DFT results

According to HSE06 on r2SCAN+rVV10 geometries, antipolar o-Hf0.5Zr0.5O2 (Pbca) doped with 3.12 cat.% Gd and with F on 1.56% of the anion sites (zero stress, one Zr16Hf15GdO63F special quasirandom structure (SQS)) (remark: not checked against measurements; 4f levels left out) has a calculated VBM–CBM gap (counting any defect levels) of 5.66 eV.